{"compound": "tetragonal Hf2Ba2O5S", "space_group": "No. 139", "method": "SevenNet-0 (machine-learned potential)", "formation energy [eV/atom]": -3.06}
{"compound": "trigonal Pt3Se4Te2", "space_group": "No. 156", "system": "biaxially strained by +1% in the (0001) plane", "method": "rev-vdW-DF2", "volume [Å³/atom]": 22.0}
{"compound": "rhombohedral SrCaNF", "space_group": "No. 160", "system": "biaxially strained by +0.5% in the (0001) plane", "method": "GGA-PBE", "calculated band gap [eV]": 1.90}
{"compound": "FePO4", "space_group": "Cmcm", "system": "spins ferromagnetic", "method": "DFT-LDA", "net magnetic moment [μB/atom]": 0.73}
{"compound": "trigonal GeBi4Te7", "space_group": "No. 164", "method": "GFN1-xTB (tight binding)", "lowest optical phonon at the zone centre (negative if imaginary) [cm⁻¹]": -152.5}
{"compound": "trigonal Zn2Cd3CaS6", "space_group": "No. 156", "method": "DFT-LDA", "hole mass (harmonic mean over directions) [m_e]": 0.534}
{"compound": "rhombohedral NbLi2SbO6", "space_group": "No. 146", "method": "GGA-PBE", "volume [Å³/atom]": 11.9}
{"compound": "CsCl-type NiAl", "system": "biaxially strained by +1.5% in the (111) plane", "method": "GGA-PBE", "lattice constant a [Å]": 2.915, "density [g/cm³]": 5.744, "mean distance to the nearest neighbour [Å]": 2.488, "shortest distance from Ni to its first shell of neighbours [Å]": 2.488, "longest distance from Ni to its first shell of neighbours [Å]": 2.537, "strain normal to the (111) plane [%]": -0.706, "experiment": "unstrained NiAl (B2, Pm-3m): a = 2.865 Å (powder, mechanically alloyed from Ni-40Al-5Nb-5C, coexisting with NbC, probably Ni-rich); unstrained NiAl (Pm-3m): density = 5.9 g/cm³ (298 K)"}
{"compound": "orthorhombic aluminum oxychloride (AlOCl)", "space_group": "No. 59", "system": "uniaxial strain ∥ [100]: +2%", "method": "r2SCAN+rVV10", "calculated smallest direct gap [eV]": 6.794}
{"compound": "W4S5Se3", "space_group": "Pm", "system": "Pm order with 25% unlike pairs", "method": "SCAN", "remark": "doubtful: it includes the strain energy of another functional's geometry", "formation energy [eV/atom]": -0.71}
{"compound": "tetragonal HgCs2F4", "space_group": "No. 139", "method": "PBE0@PBE", "calculated smallest direct gap [eV]": 6.165}
{"compound": "rhombohedral Sn3Pb4S5Se2", "space_group": "No. 160", "system": "biaxially strained by -3% in the (0001) plane", "method": "GGA-PBE", "volume [Å³/atom]": 26.2}
{"compound": "2H-indium arsenide", "system": "uniaxial strain ∥ [1-100]: +1%", "method": "GGA-PBE", "energy relative to the unstrained cell [meV/atom]": 0.550, "uniaxial stress, positive in tension [GPa]": 0.638}
{"compound": "tetragonal MoW7", "space_group": "No. 115", "system": "+3% [110] uniaxial strain, lateral dimensions fixed", "method": "GGA-PBEsol", "density of states within about 0.2 eV of the Fermi level [states/eV per atom]": 0.353, "energy relative to the unstrained cell [meV/atom]": 20.16, "uniaxial stress, positive in tension [GPa]": 13.22}
{"compound": "Pb2TiMnO6", "space_group": "P4/mmm", "system": "+2% biaxial strain in the (001) plane", "method": "GGA-PBE", "net magnetic moment [μB/atom]": 0.30}
{"compound": "tetragonal SnSc2La2Si", "space_group": "No. 107", "system": "biaxially strained by +0.5% in the (001) plane", "method": "MACE-MPA-0 (machine-learned potential)", "volume [Å³/atom]": 27.4}